First-principles data

- V_O in low-density a-InGaZnO<sub>4</sub> (4.75 g/cm³), model 2 (168 atoms/cell): HSE06 + transition-state theory with r²SCAN prefactors (remark: a learned potential made the glass; not checked against measurements; the highest saddle's energy is only estimated) common logarithm of the defect's effective diffusion coefficient in cm² s⁻¹, 100 °C, E<sub>F</sub> = E<sub>C</sub>, trapping at charge 0 included -30.1, common logarithm of the defect's effective diffusion coefficient in cm² s⁻¹, 200 °C, E<sub>F</sub> = E<sub>C</sub>, trapping at charge 0 included -23.7, common logarithm of the defect's effective diffusion coefficient in cm² s⁻¹, 300 °C, E<sub>F</sub> = E<sub>C</sub>, trapping at charge 0 included -19.5, common logarithm of the defect's effective diffusion coefficient in cm² s⁻¹, 400 °C, E<sub>F</sub> = E<sub>C</sub>, trapping at charge 0 included -16.6
- H_i in a-In-Ga-Zn-O (In:Ga:Zn = 1:3:2), model 4 (168 atoms/cell): HSE06 + transition-state theory with r²SCAN prefactors (remark: a learned potential made the glass; the activation energy is too high, to judge by measurements) log₁₀(D / cm² s⁻¹) in charge state +1 at 100 °C -18.3, log₁₀(D / cm² s⁻¹) in charge state +1 at 200 °C -14.7, log₁₀(D / cm² s⁻¹) in charge state +1 at 300 °C -12.4, log₁₀(D / cm² s⁻¹) in charge state +1 at 400 °C -10.8
- a-In-Ga-O (In:Ga = 1:2) containing an H_i defect, mean across samples: HSE06 + transition-state theory with r²SCAN prefactors (remark: a learned potential made the glass; the activation energy is too high, to judge by measurements) log₁₀(D / cm² s⁻¹) in charge state +1 at 100 °C -19.5, log₁₀(D / cm² s⁻¹) in charge state +1 at 200 °C -15.6, log₁₀(D / cm² s⁻¹) in charge state +1 at 300 °C -13.1, log₁₀(D / cm² s⁻¹) in charge state +1 at 400 °C -11.4
- an O vacancy in amorphous Ga-Zn oxide (Ga:Zn = 1:2), 156-atom sample no. 1: r²SCAN + transition-state theory (remark: a learned potential made the glass; not checked against measurements) log₁₀(D / cm² s⁻¹) in charge state +2 at 100 °C -19.7, log₁₀(D / cm² s⁻¹) in charge state +2 at 200 °C -16.0, log₁₀(D / cm² s⁻¹) in charge state +2 at 300 °C -13.6, log₁₀(D / cm² s⁻¹) in charge state +2 at 400 °C -11.9
- V_O in a-In-Ga-Zn-O (In:Ga:Zn = 2:1:3), model 6 (162 atoms/cell): HSE06 + transition-state theory with r²SCAN prefactors (remark: a learned potential made the glass; not checked against measurements) common logarithm of the defect's effective diffusion coefficient in cm² s⁻¹, 200 °C, E<sub>F</sub> = E<sub>C</sub>, trapping at charge 0 included -15.2
- an O vacancy in amorphous In-Ga-Zn oxide (In:Ga:Zn = 1:4:1), 174-atom sample no. 6: HISS + transition-state theory with r²SCAN prefactors (remark: a learned potential made the glass; not checked against measurements; the highest saddle's energy is only estimated) common logarithm of the defect's effective diffusion coefficient in cm² s⁻¹, 100 °C, E<sub>F</sub> = E<sub>C</sub>, trapping at charge 0 included -44.3, common logarithm of the defect's effective diffusion coefficient in cm² s⁻¹, 200 °C, E<sub>F</sub> = E<sub>C</sub>, trapping at charge 0 included -35.2, common logarithm of the defect's effective diffusion coefficient in cm² s⁻¹, 300 °C, E<sub>F</sub> = E<sub>C</sub>, trapping at charge 0 included -29.4, common logarithm of the defect's effective diffusion coefficient in cm² s⁻¹, 400 °C, E<sub>F</sub> = E<sub>C</sub>, trapping at charge 0 included -25.2
- a-In-Ga-O (In:Ga = 1:5) containing an H_i defect, model 7 (180 atoms/cell): HISS + transition-state theory with r²SCAN prefactors (remark: a learned potential made the glass; the activation energy is too high, to judge by measurements) common logarithm of the defect's effective diffusion coefficient in cm² s⁻¹, 100 °C, E<sub>F</sub> = E<sub>C</sub>, trapping at charge -1 included -21.3, common logarithm of the defect's effective diffusion coefficient in cm² s⁻¹, 200 °C, E<sub>F</sub> = E<sub>C</sub>, trapping at charge -1 included -16.9, common logarithm of the defect's effective diffusion coefficient in cm² s⁻¹, 300 °C, E<sub>F</sub> = E<sub>C</sub>, trapping at charge -1 included -14.1, common logarithm of the defect's effective diffusion coefficient in cm² s⁻¹, 400 °C, E<sub>F</sub> = E<sub>C</sub>, trapping at charge -1 included -12.1
- an O vacancy in amorphous In-Ga-Zn oxide (In:Ga:Zn = 3:1:1), 168-atom sample no. 4: HSE06 (relaxed in HSE06) + transition-state theory with r²SCAN prefactors (remark: a learned potential made the glass; not checked against measurements) common logarithm of the defect's effective diffusion coefficient in cm² s⁻¹, 100 °C, E<sub>F</sub> = E<sub>C</sub>, trapping at charge 0 included -17.8, common logarithm of the defect's effective diffusion coefficient in cm² s⁻¹, 200 °C, E<sub>F</sub> = E<sub>C</sub>, trapping at charge 0 included -14.3, common logarithm of the defect's effective diffusion coefficient in cm² s⁻¹, 300 °C, E<sub>F</sub> = E<sub>C</sub>, trapping at charge 0 included -12.1, common logarithm of the defect's effective diffusion coefficient in cm² s⁻¹, 400 °C, E<sub>F</sub> = E<sub>C</sub>, trapping at charge 0 included -10.5
- H_i in a-In-Ga-Zn-O (In:Ga:Zn = 1:1:4), model 2 (156 atoms/cell): HSE06 (relaxed in HSE06) + transition-state theory with r²SCAN prefactors (remark: a learned potential made the glass; the activation energy is too high, to judge by measurements) log₁₀(D / cm² s⁻¹) in charge state +1 at 100 °C -18.8, log₁₀(D / cm² s⁻¹) in charge state +1 at 200 °C -14.9, log₁₀(D / cm² s⁻¹) in charge state +1 at 300 °C -12.5, log₁₀(D / cm² s⁻¹) in charge state +1 at 400 °C -10.8
- an O vacancy in amorphous In-Ga-Zn oxide (In:Ga:Zn = 3:2:1), 174-atom sample no. 5: HSE06 + transition-state theory with r²SCAN prefactors (remark: a learned potential made the glass; not checked against measurements) common logarithm of the defect's effective diffusion coefficient in cm² s⁻¹, 100 °C, E<sub>F</sub> = E<sub>C</sub>, trapping at charge 0 included -19.0, common logarithm of the defect's effective diffusion coefficient in cm² s⁻¹, 200 °C, E<sub>F</sub> = E<sub>C</sub>, trapping at charge 0 included -15.2, common logarithm of the defect's effective diffusion coefficient in cm² s⁻¹, 300 °C, E<sub>F</sub> = E<sub>C</sub>, trapping at charge 0 included -12.7, common logarithm of the defect's effective diffusion coefficient in cm² s⁻¹, 400 °C, E<sub>F</sub> = E<sub>C</sub>, trapping at charge 0 included -11.0
- vacant O site in amorphous In–Zn oxide (In:Zn = 5:1), model 6 (174 atoms/cell): DD-PBE0 + transition-state theory with r²SCAN prefactors (remark: a learned potential made the glass; not checked against measurements) log₁₀(D / cm² s⁻¹) in charge state +2 at 100 °C -18.4, log₁₀(D / cm² s⁻¹) in charge state +2 at 200 °C -14.7, log₁₀(D / cm² s⁻¹) in charge state +2 at 300 °C -12.3, log₁₀(D / cm² s⁻¹) in charge state +2 at 400 °C -10.6
- a-Ga-Zn-O (Ga:Zn = 1:1) containing an H_i defect, model 4 (162 atoms/cell): HISS + transition-state theory with r²SCAN prefactors (remark: a learned potential made the glass; the activation energy is too high, to judge by measurements; the highest saddle's energy is only estimated) common logarithm of the defect's effective diffusion coefficient in cm² s⁻¹, 100 °C, E<sub>F</sub> = E<sub>C</sub>, trapping at charge -1 included -24.6, common logarithm of the defect's effective diffusion coefficient in cm² s⁻¹, 200 °C, E<sub>F</sub> = E<sub>C</sub>, trapping at charge -1 included -19.6, common logarithm of the defect's effective diffusion coefficient in cm² s⁻¹, 300 °C, E<sub>F</sub> = E<sub>C</sub>, trapping at charge -1 included -16.4, common logarithm of the defect's effective diffusion coefficient in cm² s⁻¹, 400 °C, E<sub>F</sub> = E<sub>C</sub>, trapping at charge -1 included -14.1
- vacant O site in amorphous In–Ga oxide (In:Ga = 1:1), model 1 (180 atoms/cell): HSE06 + transition-state theory with r²SCAN prefactors (remark: a learned potential made the glass; not checked against measurements) log₁₀(D / cm² s⁻¹) in charge state +2 at 100 °C -21.4, log₁₀(D / cm² s⁻¹) in charge state +2 at 200 °C -17.2, log₁₀(D / cm² s⁻¹) in charge state +2 at 300 °C -14.5, log₁₀(D / cm² s⁻¹) in charge state +2 at 400 °C -12.6
- an O vacancy in amorphous In-Ga-Zn oxide (In:Ga:Zn = 2:1:2), 161-atom sample no. 7: HSE06 + transition-state theory with r²SCAN prefactors (remark: a learned potential made the glass; not checked against measurements; the highest saddle's energy is only estimated) common logarithm of the defect's effective diffusion coefficient in cm² s⁻¹, 100 °C, E<sub>F</sub> = E<sub>C</sub>, trapping at charge 0 included -19.0, common logarithm of the defect's effective diffusion coefficient in cm² s⁻¹, 200 °C, E<sub>F</sub> = E<sub>C</sub>, trapping at charge 0 included -15.1, common logarithm of the defect's effective diffusion coefficient in cm² s⁻¹, 300 °C, E<sub>F</sub> = E<sub>C</sub>, trapping at charge 0 included -12.6, common logarithm of the defect's effective diffusion coefficient in cm² s⁻¹, 400 °C, E<sub>F</sub> = E<sub>C</sub>, trapping at charge 0 included -10.9
- hydrogen interstitial in a-Ga<sub>2</sub>O<sub>3</sub>, model 5 (180 atoms/cell): HSE06 + transition-state theory with r²SCAN prefactors (remark: a learned potential made the glass; the activation energy is too high, to judge by measurements) log₁₀(D / cm² s⁻¹) in charge state +1 at 100 °C -19.9, log₁₀(D / cm² s⁻¹) in charge state +1 at 200 °C -16.0, log₁₀(D / cm² s⁻¹) in charge state +1 at 300 °C -13.4, log₁₀(D / cm² s⁻¹) in charge state +1 at 400 °C -11.6
- V_O in a-In-Ga-Zn-O (In:Ga:Zn = 1:1:2), model 6 (162 atoms/cell): DD-PBE0 + transition-state theory with r²SCAN prefactors (remark: a learned potential made the glass; not checked against measurements) log₁₀(D / cm² s⁻¹) in charge state +2 at 100 °C -15.8, log₁₀(D / cm² s⁻¹) in charge state +2 at 200 °C -12.8, log₁₀(D / cm² s⁻¹) in charge state +2 at 300 °C -10.8, log₁₀(D / cm² s⁻¹) in charge state +2 at 400 °C -9.4
- a-Ga-Zn-O (Ga:Zn = 5:1) containing an H_i defect, model 7 (174 atoms/cell): HISS + transition-state theory with r²SCAN prefactors (remark: a learned potential made the glass; the activation energy is too high, to judge by measurements) common logarithm of the defect's effective diffusion coefficient in cm² s⁻¹, 100 °C, E<sub>F</sub> = E<sub>C</sub>, trapping at charge -1 included -21.8, common logarithm of the defect's effective diffusion coefficient in cm² s⁻¹, 200 °C, E<sub>F</sub> = E<sub>C</sub>, trapping at charge -1 included -17.5, common logarithm of the defect's effective diffusion coefficient in cm² s⁻¹, 300 °C, E<sub>F</sub> = E<sub>C</sub>, trapping at charge -1 included -14.7, common logarithm of the defect's effective diffusion coefficient in cm² s⁻¹, 400 °C, E<sub>F</sub> = E<sub>C</sub>, trapping at charge -1 included -12.7
- interstitial H in amorphous Ga-Zn oxide (Ga:Zn = 2:1), mean over samples: DD-PBE0 + transition-state theory with r²SCAN prefactors (remark: a learned potential made the glass; the activation energy is too high, to judge by measurements) log₁₀(D / cm² s⁻¹) in charge state +1 at 100 °C -18.3, log₁₀(D / cm² s⁻¹) in charge state +1 at 200 °C -14.8, log₁₀(D / cm² s⁻¹) in charge state +1 at 300 °C -12.4, log₁₀(D / cm² s⁻¹) in charge state +1 at 400 °C -10.8
- H_i in a-In-Ga-Zn-O (In:Ga:Zn = 4:2:3), mean across samples: HISS + transition-state theory with r²SCAN prefactors (remark: a learned potential made the glass; the activation energy is too high, to judge by measurements) common logarithm of the defect's effective diffusion coefficient in cm² s⁻¹, 100 °C, E<sub>F</sub> = E<sub>C</sub>, trapping at charge -1 included -21.0, common logarithm of the defect's effective diffusion coefficient in cm² s⁻¹, 200 °C, E<sub>F</sub> = E<sub>C</sub>, trapping at charge -1 included -16.7, common logarithm of the defect's effective diffusion coefficient in cm² s⁻¹, 300 °C, E<sub>F</sub> = E<sub>C</sub>, trapping at charge -1 included -13.9, common logarithm of the defect's effective diffusion coefficient in cm² s⁻¹, 400 °C, E<sub>F</sub> = E<sub>C</sub>, trapping at charge -1 included -12.0
- H_i in a-In-Ga-Zn-O (In:Ga:Zn = 10:1:1), mean across samples: r²SCAN + transition-state theory (remark: a learned potential made the glass; the activation energy is too high, to judge by measurements) common logarithm of the defect's effective diffusion coefficient in cm² s⁻¹, 100 °C, E<sub>F</sub> = E<sub>C</sub>, trapping at charge -1 included -19.2, common logarithm of the defect's effective diffusion coefficient in cm² s⁻¹, 200 °C, E<sub>F</sub> = E<sub>C</sub>, trapping at charge -1 included -15.4, common logarithm of the defect's effective diffusion coefficient in cm² s⁻¹, 300 °C, E<sub>F</sub> = E<sub>C</sub>, trapping at charge -1 included -12.9, common logarithm of the defect's effective diffusion coefficient in cm² s⁻¹, 400 °C, E<sub>F</sub> = E<sub>C</sub>, trapping at charge -1 included -11.2
- H_i in a-In-Ga-Zn-O (In:Ga:Zn = 2:2:1), model 7 (168 atoms/cell): r²SCAN + transition-state theory (remark: a learned potential made the glass; the activation energy is too high, to judge by measurements) log₁₀(D / cm² s⁻¹) in charge state +1 at 100 °C -17.2, log₁₀(D / cm² s⁻¹) in charge state +1 at 200 °C -13.9, log₁₀(D / cm² s⁻¹) in charge state +1 at 300 °C -11.7, log₁₀(D / cm² s⁻¹) in charge state +1 at 400 °C -10.2
- an O vacancy in amorphous In-Ga-Zn oxide (In:Ga:Zn = 4:1:1), 174-atom sample no. 5: HSE06 + transition-state theory with r²SCAN prefactors (remark: a learned potential made the glass; not checked against measurements; the highest saddle's energy is only estimated; a lower path may be missing) log₁₀(D / cm² s⁻¹) in charge state +2 at 100 °C -22.4, log₁₀(D / cm² s⁻¹) in charge state +2 at 200 °C -17.6, log₁₀(D / cm² s⁻¹) in charge state +2 at 300 °C -14.6, log₁₀(D / cm² s⁻¹) in charge state +2 at 400 °C -12.4